{"formula": "β-Si3N4(0001) with 6.0 NH2 and 6.0 NH per nm²", "case": "reaction N-SiH(NMe2)2* + H → N-Si(NMe2)2* + H2 (hydrogen abstraction by a radical; following N-H* + SiH(NMe2)3 → N-SiH(NMe2)2* + HNMe2; the grafted Si is bonded to one NH of the surface), 1.50 nm² cell", "xc": "r2SCAN+rVV10", "zero-point correction to ΔE_rxn, from the separated reactants to the separated products [eV]": 0.02}
{"formula": "amorphous Al₂O₃ surface with an OH density of 7.2 nm⁻²", "case": "reaction O-H* + HBpin → O-B(pin)* + H2 (HBpin = pinacolborane), 1.11 nm² cell, gas at 10 Pa", "xc": "transition-state theory on ωB97M-V//r2SCAN+rVV10", "remark": "r2SCAN+rVV10 missed its lab check on sticking probabilities; a higher saddle may lie on the way; one patch of a glass that a learned potential made; other bonds change too; the slab has a lower form", "log10 of the back-reaction rate constant in s⁻¹ at 250 °C": -4.4, "lg of the reactive collision probability at the surface at 250 °C": -2.9}
{"formula": "amorphous multicomponent oxide with In, Ga and Zn cations in a mole ratio of 4:2:3", "case": "Zn atom (bonded to 4 O; 3.53 Å from the defect) at an O vacancy holding two H (charge +2; as one H on metal and a hydroxyl; the missing O was bonded to 3 In and 1 Zn; nearest metals In at 2.0 Å, Zn at 2.1 Å, In at 2.3 Å, In at 2.7 Å and Ga at 3.1 Å)", "xc": "HSE06 on r2SCAN geometries", "remark": "such values missed their lab check; a learned potential made the glass", "⁶⁷Zn quadrupolar coupling constant C_Q [MHz]": 16.6}
{"formula": "InF₃ (bulk)", "sg": "R-3c", "case": "etch reaction InF3(s) + pyridine(g) → InF3(py)(g) (py = pyridine)", "xc": "r2SCAN+rVV10", "overall reaction energy, normalized per atom removed [eV]": 1.98}
{"formula": "Sc-doped antipolar orthorhombic Pbca ZrO₂ with 6.25% Sc on the cation sites and 1.56% charge-compensating O vacancies on the O sites", "case": "clamped to the polar phase's (001) plane at +1% biaxial strain, in its own lowest orientation, one quasi-random Zr30Sc2O63 cell", "xc": "r2SCAN+rVV10", "average Bader charge per Sc atom [e]": 2.12, "average Bader charge per Zr atom [e]": 2.69, "average Bader charge per O atom [e]": -1.35}
{"formula": "[Ru(C₆H₅N₃)(OH)(H₂O)₄]²⁺ complex in water", "case": "octahedral, doublet, ligand bound by 1 ring N, protonated at ring N; ligand, in any protonation state: benzotriazole", "xc": "ωB97M-V/SMD//B3LYP-D4 with no outer waters", "WBI(Ru–N_ring)": 0.47, "WBO(Ru–OH)": 0.80, "WBI_min(Ru–OH2)": 0.27, "Ru–H₂O Wiberg bond order (highest value)": 0.36}
{"formula": "InGaZnO₄ quenched into the amorphous state at 3 K ps⁻¹", "case": "O atom (bonded to 3 Ga; 2.69 Å from the defect) at an O vacancy holding one H (charge -1; as H on metal; the missing O was bonded to 2 Ga and 2 Zn; nearest metals Zn at 1.3 Å, Zn at 1.6 Å, Ga at 2.3 Å, In at 2.8 Å and Ga at 3.2 Å)", "xc": "r2SCAN", "remark": "such values missed their lab check; a learned potential made the glass; it may ionize in a larger cell; metals trap two of the electrons, and in HSE06 such forms are almost never as stable as charge +1", "C_Q(¹⁷O) [MHz]": 5.88, "η (EFG)": 0.20}
{"formula": "Σ31 (7-32)[11-2] symmetric tilt grain boundary in rock-salt TiN", "xc": "r2SCAN", "remark": "not checked against measurements", "grain boundary energy per unit area [J m⁻²]": 2.678, "excess volume per area, ΔV/A [angstrom]": 0.61}
{"formula": "(111)-oriented CoSi₂ with a bare surface ending in the atomic planes Si, Co, Si", "case": "surface Si atom (bonded to H, 3 Co and 2 Si; level with the adsorbate-free surface's top heavy atom) beside reacted trisilylamine (split into H7NSi3 (on Co and Si), H (on Co) and H (on Co and Si)), coverage 0.91 per nm²", "xc": "RPBE ΔSCF on r2SCAN+rVV10 geometries", "remark": "its lab check passed, but had no case like this; other products may be lower", "binding energy E_b of the silicon 2p3/2 level with respect to the Fermi energy after calibration to one experimental line [eV]": 99.28, "silicon 2p3/2 core-electron binding energy shift (ΔCEBE) from the same level in the substrate [eV]": -0.21}
{"formula": "rutile TiO2 with 2 Nd for Ti and 1 O vacancy in 12 formula units", "case": "lowest arrangement found, stress-free, space group P1", "xc": "HSE06 on r2SCAN+rVV10 geometries", "remark": "not checked against measurements; the rutile cell is partly reconstructed; the rutile cell can't hold a distortion that may lower it; 4f levels left out", "calculated band gap [eV]": 3.9}
{"formula": "ruthenium monosilicide", "sg": "Pm3̄m", "case": "Si vacancy", "xc": "RPBE + dilute-defect thermodynamics with r2SCAN vibrations", "remark": "the same calculation in r2SCAN missed its lab check on diffusion in compounds", "log10 c_eq (per lattice site) at 400 °C, stoichiometric composition": -4.3, "log10 of the equilibrium defect concentration per lattice site at 400 °C with 0.2 at.% excess Ru": -2.4, "log10 of the equilibrium defect concentration per lattice site at 400 °C with 0.2 at.% excess Si": -6.2}
{"formula": "monoclinic HfO2", "sg": "P21/c", "case": "interstitial Ti, charge +3, spin 1/2, about C1 symmetry, nucleus: Hf with 7 O at 1.99 to 2.34 Å and 1 Ti at 2.57 Å, 2.57 Å from the atom with the most spin", "xc": "HSE06", "remark": "hardly checked against measurements for such a metal; the isotropic part lacks core polarization", "¹⁷⁷Hf Fermi contact hyperfine interaction [MHz]": 2.84, "¹⁷⁷Hf dipolar HFC A_dip (A∥ = A_iso + 2A_dip) [MHz]": 4.91}
{"formula": "quartz (silicon dioxide)", "sg": "P3₂21", "case": "substitutional As on the Si site neighboring substitutional Ge on the Si site, charge 0, spin 1/2, about C1 symmetry, nucleus: O with 1 Ge at 1.75 Å and 1 As at 1.86 Å, 1.86 Å from the atom with the most spin", "xc": "DD-PBE0 on HSE06 geometries", "remark": "this charge is never the stable one", "a_iso(¹⁷O) [MHz]": -96.9, "b(¹⁷O) in A∥ = a + 2b [MHz]": -52.5, "¹⁷O nuclear quadrupole coupling e²Qq/h [MHz]": 7.12, "Voronoi spin population of the atom [electrons]": 0.297}
{"formula": "a free-standing (111) film of 5 cation layers cut from monoclinic (P21/c) ZrO2", "case": "at -1.5% biaxial strain, bare", "xc": "one-shot HSE06 on r2SCAN+rVV10 orbitals and geometries", "remark": "not checked against measurements", "surface energy per unit area (mean of both faces, relative to the equally strained crystal) [J m⁻²]": 1.2, "total energy referenced to the zero-strain bulk monoclinic phase (space group P21/c) [meV per cation]": 370.5, "ΔE_bulk of the parent crystal at the same strain vs. the strain-free m-phase (P21/c) [meV per cation]": 18.2}
{"formula": "Hf₂Si₂O₅N₂ (amorphous)", "case": "reaction Si-N + HF → Si-F + H-N of one molecule with one Si-N bond, at one 1.7 Å bond picked as typical, with the attacked Si bonded to 2 O and 2 N, and the leaving N to 3 Si at angles of 122° and 123° to the bond", "xc": "r2SCAN+rVV10", "remark": "barely checked against measurements; a learned potential made the glass; other bonds change too; probably about 0.2 eV too low, to judge by coupled cluster on molecules; the search is unsure in glasses with a metal; includes the molecule's move from another atom, where it may react more easily; the attacked bond doesn't fully break; a higher saddle may lie on the way", "activation energy relative to the molecule's lowest-energy state next to the bond [eV]": 1.78}
{"formula": "reaction C2H4* → 2 CH2* on Mo/N-terminated β-Mo2N(001)", "xc": "rev-vdW-DF2", "remark": "this method missed its lab check", "E_a from the adsorbed reactant [eV]": 1.55, "apparent activation energy relative to the gas-phase reactant [eV]": 0.03}